Relaxed structures from a DFT study of a vacancy of O next to interstitial H in ZrSiO4 (I41/amd)

They can include metastable forms, forms that only their symmetry keeps from distorting, and reference structures, such as a clean host or a free molecule. Many lattices were held, and may come from another functional. Learned potentials proposed many of the starting structures, and made any amorphous part.

A supercell with the defect (1 H, 119 O, 30 Si and 30 Zr atoms, net moment 1 μB), relaxed in HSE06:
180
Lattice="-9.9342 3.3114 -8.982 3.3114 9.9342 8.982 9.9342 -3.3114 -8.982" pbc="T T T"
O 0.001 0.426 -16.794
Si -0.001 1.647 -15.72
O -1.22 1.652 -14.644
O 1.216 1.653 -14.642
Zr -3.31 1.656 -14.225
O 3.308 -0.44 -13.801
O -0.02 3.748 -13.154
Zr -0.004 1.661 -12.73
O -4.532 1.658 -12.309
O -2.099 1.655 -12.311
O 2.092 1.666 -12.303
O 2.074 4.943 -11.71
Zr 6.627 -1.659 -11.23
Si -3.314 1.655 -11.231
Si 3.308 1.653 -11.226
Zr -0.002 4.963 -11.233
O -0.006 0.441 -10.813
O -6.625 2.874 -10.82
O -0.012 2.871 -10.819
O 3.309 0.405 -10.174
O -3.312 2.871 -10.152
O 3.309 2.831 -10.097
O 3.314 7.119 -10.133
Zr 3.31 4.999 -9.832
Si -0.009 1.659 -9.738
Si 6.626 1.655 -9.737
Zr -3.31 4.959 -9.73
O 5.404 -1.663 -9.313
O 7.838 -1.655 -9.313
O 1.216 4.94 -9.323
O 5.405 4.94 -9.324
O -5.405 4.958 -9.317
O -1.219 4.963 -9.306
O -1.219 1.663 -8.652
O 1.214 1.655 -8.666
O 5.403 1.653 -8.665
O 1.222 8.278 -8.649
Zr 3.309 1.563 -8.3
Si 6.622 -1.658 -8.235
Zr -3.314 1.654 -8.236
Si -6.622 4.96 -8.24
Si 0.008 4.967 -8.237
Zr 3.314 8.262 -8.235
O 3.312 -0.471 -7.826
O -3.314 3.744 -7.814
O 3.311 6.097 -7.826
O -3.314 6.175 -7.811
H 3.312 3.715 -7.328
O 6.616 -0.438 -7.159
O -6.625 3.745 -7.157
O -6.622 6.178 -7.165
O 0.003 6.185 -7.158
O 6.619 6.186 -7.162
O 0.026 3.756 -7.149
O 6.594 3.756 -7.149
Zr 0.001 1.663 -6.74
Zr 6.617 1.659 -6.741
Si -3.314 4.959 -6.734
Zr 0.003 8.275 -6.735
Si 3.311 5.015 -6.633
O -4.528 1.653 -6.321
O -2.093 1.658 -6.318
O 2.098 1.688 -6.349
O 4.522 1.687 -6.348
O 8.712 1.661 -6.323
O -4.525 8.273 -6.317
O -2.092 8.276 -6.322
O 2.099 8.257 -6.315
O 4.527 8.254 -6.316
O -4.531 4.96 -5.657
O -2.097 4.96 -5.659
O 8.72 4.972 -5.659
O 2.08 5.068 -5.582
O 4.543 5.068 -5.582
Si 3.31 1.684 -5.262
Si -3.311 1.655 -5.241
Si 9.928 1.658 -5.243
Zr -6.626 4.964 -5.247
Zr -0.006 4.976 -5.225
Zr 6.629 4.971 -5.228
Si -3.307 8.278 -5.24
Si 3.313 8.277 -5.233
O -6.625 7.057 -4.855
O 0.008 0.448 -4.826
O 6.615 0.441 -4.828
O 0.004 2.88 -4.822
O 6.62 2.874 -4.821
O -0.015 7.067 -4.816
O 6.638 7.061 -4.822
O 0.002 9.497 -4.821
O 3.31 0.456 -4.186
O -3.316 2.871 -4.162
O 3.312 2.894 -4.173
O 9.926 2.875 -4.166
O -3.295 7.058 -4.167
O -3.302 9.499 -4.168
O 3.314 9.505 -4.168
O 3.31 7.084 -4.127
Si -6.624 8.271 -3.779
Si 0.003 1.663 -3.745
Si 6.621 1.655 -3.745
Zr -3.314 4.967 -3.744
Zr 3.311 4.987 -3.699
Zr 9.94 4.966 -3.744
Si -0.004 8.284 -3.739
Si 6.626 8.275 -3.743
O -5.409 4.976 -3.321
O -1.222 4.967 -3.32
O 1.211 4.967 -3.295
O 5.414 4.958 -3.298
O 7.849 4.959 -3.32
O -1.216 1.663 -2.669
O 1.22 1.669 -2.668
O 5.404 1.656 -2.667
O 7.838 1.652 -2.666
O -5.388 8.254 -2.728
O -1.219 8.286 -2.66
O 1.213 8.281 -2.661
O 5.409 8.264 -2.664
O 7.843 8.266 -2.665
Zr 3.311 1.658 -2.257
Zr -3.313 8.275 -2.251
Si -0.012 4.97 -2.233
Si 6.636 4.951 -2.237
Zr 3.309 8.287 -2.242
O -3.311 3.747 -1.829
O 3.312 3.748 -1.817
O 9.946 3.746 -1.826
O -3.305 6.18 -1.835
O 3.313 6.186 -1.809
O 9.941 6.181 -1.827
O -3.321 10.374 -1.831
O 6.637 3.737 -1.158
O -0.015 3.755 -1.155
O -0.012 6.188 -1.157
O 6.636 6.167 -1.16
O -0.001 10.374 -1.169
Zr 6.625 8.242 -0.759
Si -3.315 11.592 -0.755
Zr 0.001 1.662 -0.746
Si 3.312 4.963 -0.738
Si 9.942 4.963 -0.748
Zr -0.004 8.28 -0.746
O 2.095 1.652 -0.335
O -2.095 8.277 -0.324
O 2.095 8.285 -0.331
O 4.531 8.279 -0.332
O -2.101 4.973 0.333
O 2.093 4.965 0.334
O 4.532 4.961 0.334
O 8.724 4.962 0.33
O -4.528 11.594 0.329
O -2.096 11.592 0.323
Si -3.321 8.277 0.744
Si 3.313 8.282 0.745
Zr 6.63 4.949 0.755
Zr -0.005 4.968 0.754
O -0.001 2.867 1.169
O 6.623 7.041 1.168
O 0.001 7.063 1.17
O 0.003 9.498 1.167
O 3.312 7.064 1.82
O 9.936 7.06 1.826
O 3.318 9.5 1.824
Zr 3.312 4.965 2.236
Si 0.001 8.281 2.245
Si 6.624 8.254 2.246
Zr -3.31 11.584 2.242
O 1.212 4.967 2.662
O 1.22 8.281 3.321
O 5.406 8.273 3.319
O 7.841 8.274 3.319
Zr 3.312 8.283 3.736
O 3.311 6.187 4.14
O 0.003 10.372 4.82
Zr 6.622 8.285 5.233
O 2.099 8.29 5.653
O 4.529 8.293 5.651
Si 3.315 8.312 6.733
O 3.313 9.528 7.808
